compound	symmetry	system	theory	remark	result	expt.
potassium cyanide	R3m	-	hybrid DFT (HSE06)	-	cell length a 5.438 Å; lattice constant c 7.053 Å; crystallographic density Dx 1.796 g/cm3; ⟨dNN⟩ 1.729 Å	KCN (Fm-3m): density 1.553 g/cm³
Ba5N2SeS	Cm	-	DFT (PBEsol)	doubtful	electron effective mass 0.32 mₑ	-
CoAlGe	Pnma	-	optPBE-vdW	-	N(E) within ~0.4 eV of EF 0.530 states/eV per atom	-
LuAgTeSe	P2/m	-	PET-MAD-S 1.6 (machine-learned potential)	-	frequency of the lowest Γ-point optical mode (negative values denote imaginary frequencies) -30.19 cm^-1	-
Na2IrF6	P-31m	at 2.5 GPa	HISS	-	average volume per atom 12.8 A^3/atom	-
SnSi4	I41/amd	-	DFT (r2SCAN)	-	compression modulus 82 GPa	-
Y4PSe2O	P2/m	-	DFT (r2SCAN)	-	average distance from the O site to its 6 nearest neighbors 2.566 Å	-
C2H2N2S	Pnma	under an applied pressure of 2 GPa	r²SCAN+D3(BJ)	-	frequency of the lowest Γ-point optical mode (negative values denote imaginary frequencies) 32.22 cm^-1	-